First-principles data

Formula	Space group	Case	Method	Remark	Effective mass of electrons [m_0]	experiment
YSc2InN4	Cccm	-	PBE	-	0.28	-
monoclinic HfSn2SiO8	C2, No. 5	-	PBE	-	0.72	-
ilmenite NaSbO3	R-3	-1% biaxial strain in the (0001) plane	r²SCAN	-	0.41	-
monoclinic AlIn5P6	Cm, No. 8	-	BLYP	-	0.04	-
monoclinic ZnMgCl4	C2/m, No. 12	+2.4% (100) biaxial strain	PBE+D3(BJ)	-	0.46	-
orthorhombic GaIn2P3	Imm2, No. 44	-0.8% uniaxial deformation along [010]	PBE	-	0.08	-
monoclinic Ta2LuLaO8	C2, No. 5	-	PBE	doubtful	1.55	-
rutile GeO2	P42/mnm	-1% biaxial strain in the (001) plane	LAK	-	0.25	-
tetragonal Al2LuLaO6	I-42m, No. 121	+0.75% (001) biaxial strain	PBE	-	0.77	-
gallium(III) arsenide	-	lattice parameters set to GaP values	LDA	-	0.29	unstrained GaAs (F-43m): electron mass = 0.067 m_e (bulk)
orthorhombic Sn2Cs2Cl3Br3	Pmm2, No. 25	-	MS2	-	0.25	-
MgP2SnS6	-	free-standing 2D crystal, in-plane strain: +1.6%, biaxial	LDA	-	0.71	-
NaLiAl2S4	C2221	-	PBEsol	-	0.34	-
Li3Br2I	I4/mmm	-	PBEsol	-	0.34	-
monoclinic AlCuLa4O8	C2/m, No. 12	-	PBEsol	doubtful: the gap is so narrow that the bands may be inverted	1.44	-
w-boron nitride	P63mc, No. 186	+1.2% uniaxial deformation along [1-100]	PBE	-	0.42	-
tetragonal Al2Ga2InAs5	I-4m2, No. 119	+3% (001) biaxial strain	PBE+D3(BJ)	-	0.04	-
cubic Ca3PH3	Pm-3m, No. 221	lattice parameters set to Ca3PF3 values	PBE	-	0.67	-
spinel cadmium indate	-	-	PBE	-	0.15	-
monoclinic InSc4N5	C2/m, No. 12	-	PBE	-	0.42	-
triclinic CaGe2O5	-	+1.5% uniaxial deformation along [010]	revPBE+D3(BJ)	-	0.34	-
14H-silicon carbide	-	-1.5% (10-10) biaxial strain	PBE	-	0.45	unstrained SiC (α, wurtzite, P63mc): electron mass = 0.6 m_e
rhombohedral Sn4S7Se	R3m, No. 160	-	revTPSS	-	0.43	-
rhombohedral B2NP	R3m, No. 160	-	PBE	-	0.41	-
monoclinic HgCd2F6	C2/c, No. 15	-	LDA	-	0.35	-
rhombohedral AlGaP2	R3m, No. 160	-1.5% uniaxial deformation along [1-100]	PBE	doubtful	0.32	-
rhombohedral aluminium telluride	R3, No. 146	+4.5% shear deformation between [1-100] and [0001]	LDA	-	0.30	-
monoclinic VNbTa2O10	Pm, No. 6	+2% (100) biaxial strain	PBE	doubtful	2.91	-
trigonal cadmium(II) fluoride	P3121, No. 152	-	GLLB-SC	-	0.46	CdF2 (Fm-3m): electron mass = 0.4 m_e
BaMgC2O6	R-3c	at 4 GPa	PBEsol	-	1.07	-
monoclinic Sn3GeSi2N8	Pm, No. 6	+1% (100) biaxial strain	revPBE+D3(BJ)	-	0.23	-
orthorhombic Al2Ga2InP5	Imm2, No. 44	-2.4% (010) biaxial strain	revTPSS	-	0.36	-